{"compound": "ScAm(BO3)2", "space_group": "R-3", "method": "r²SCAN", "effective mass of electrons [m₀]": 9.60}
{"compound": "Ba6Au2HI3", "space_group": "C2/m", "method": "r²SCAN+rVV10", "plasma frequency ωp [eV]": 0.52, "Fermi velocity vF (rms) [×10⁵ m/s]": 2.39, "ρλ [×10⁻¹⁶ Ω m²]": 463, "lowest Drude plasma frequency [eV]": 0.29, "highest plasma frequency ωp in any direction [eV]": 0.62, "resistivity × MFP along the best axis [×10⁻¹⁶ Ω m²]": 329}